First-principles data

Compound & System & Theory & Remark & Harmonic wavenumber of the band's lowest mode [cm-1] & Harmonic wavenumber of the band's highest mode [cm-1] \\
\hline
θ-TaN(0001), with a full layer of NH in the places of the next N & band of the symmetric Ta-N stretch of NH bonded to three Ta (mixed with the skeletal bend at NH bonded to three Ta; 11 modes per cell), 0.9 nm² cell & r2SCAN+rVV10 & such values missed their lab check in r2SCAN+rVV10; an idealized termination & 591 & 600 \\
α-cristobalite SiO2(101) with 4.9 single silanols per nm² & band of the Si-O stretch of OH bonded to Si (2 modes per cell) at the reacting site before the step Hf-O-H* + SiH(NMe2)3 → Hf-O-SiH(NMe2)2* + HNMe2 (earlier: HfCl4 binds at O-H and loses Cl as HCl, then H2O replaces the grafted group's Cl with OH, releasing HCl (three times)), 1.6 nm² cell & r2SCAN+rVV10 & such values missed their lab check in r2SCAN+rVV10 & 934 & 960 \\
adsorbate-free W(110) & band of the antisymmetric C-H stretch of CH3 bonded to C (the lower in wavenumber of 2 such; 2 modes per cell) at the reacting site after the step Ru(dmbd)(CO)3 → Ru(dmbd)(CO)2* + CO* (dmbd = 2,3-dimethylbutadiene), 1.1 nm² cell & r2SCAN+rVV10 & such values missed their lab check in r2SCAN+rVV10; the product may have lower forms & 3038 & 3070 \\
adsorbate-free Mo(110) & band of the bend of CH bonded to two C and two Mo (mixed with the skeletal bend at CH bonded to two C and two Mo; the 7th highest in wavenumber of 7 such; 3 modes per cell) at the reacting site after the step RuCp2 → Ru(C5H5)* + C5H5*, 1.1 nm² cell & r2SCAN+rVV10 & such values missed their lab check in r2SCAN+rVV10; the product may have lower forms & 729 & 765 \\
Si(100)-(2×1) surface made up of H–Si–Si–NH$_2$ dimers with all NH$_2$ groups on one side of the row & band of the Si-N stretch of NH2 bonded to Si (2 modes per cell) at the reacting site after the step N-H* + HfCl4 → N-HfCl3* + HCl, 1.2 nm² cell & r2SCAN+rVV10 & the product may have lower forms & 792 & 806 \\